According to r2SCAN, tetragonal CTaTi (space group I4_1md, no. 109) has a ΔEf of -0.62 eV per atom.
According to r2SCAN, rhombohedral N6Sc8Zr7 (space group R-3m, no. 166) has a smallest principal value of the plasma frequency tensor of 0.75 eV, a maximum directional plasma frequency ωp,max of 3.06 eV, an ωp,a of 3.06 eV, a plasma frequency along the b axis of 3.06 eV, a ħω_p,c of 0.75 eV and a root-mean-square Fermi speed ⟨v_F²⟩^(1/2) of 3.33 10⁵ m/s.
At the r²SCAN+rVV10 level, orthorhombic AgHgNb2Ti4 (space group Pmmm, no. 47) (remark: the magnetic order is undecided) shows a net magnetization of 0.00 μ_B/atom.
At the r2SCAN level, tetragonal Gd2LuMg2NO11Si3 (space group I-4, no. 82) shows a ρ_calc of 6.09 g cm⁻³, a decomposition energy (negative if stable) of 26 meV/atom and an E_coh per atom of 6.49 eV per atom.